DFT results

[DFT-PBEsol] Cu in #225, solute Sn on the (111) surface, unreconstructed stepped (332) surface, 11.7 Å wide terraces, close-packed B steps with triangular microfacets, decorated with one Sn adatom every 7.6 Å along the edge: height h above the ideal (unrelaxed) step edge = 0.11 angstrom, lateral offset from the unrelaxed step edge toward the lower terrace = 2.24 angstrom, closest Sn-Cu contact = 2.63 angstrom
[DFT-PBEsol] Ni in Fm-3m, adsorbed atomic S on the (111) surface, unreconstructed, with the B step (close-packed, with a triangular microfacet), on the vicinal (332) surface with terraces 11.3 Å wide, one S per 7.3 Å of step, with S at the step, in an fcc hollow, bonded to 2 Ni of the step's edge and 1 Ni of the terrace: height h above the ideal (unrelaxed) step edge = 1.51 angstrom, lateral offset from the unrelaxed step edge toward the lower terrace = -0.65 angstrom, closest S-Ni contact = 2.11 angstrom
[DFT-PBEsol] Ru in #194, solute Sn on the (0001) surface, Sn replacing one edge Ru atom every 8.1 Å along the close-packed, square-faceted A step, on unreconstructed vicinal (011̄9) with alternating A and B steps an average of 10.5 Å apart: height h above the ideal (unrelaxed) step edge = 0.23 angstrom, lateral offset from the unrelaxed step edge toward the lower terrace = 0.05 angstrom, closest Sn-Ru contact = 2.77 angstrom
[DFT-PBEsol] Mo in #229, adsorbed atomic H on the (110) surface, unreconstructed vicinal (5 4 1̄) surface, steps along [11̄1], terrace width 11.5 Å, one H per 8.1 Å of step length, H at a step site coordinated to 2 terrace and 1 step-foot Mo atoms: height h above the ideal (unrelaxed) step edge = -1.16 angstrom, lateral offset from the unrelaxed step edge toward the lower terrace = 2.99 angstrom, closest H-Mo contact = 1.93 angstrom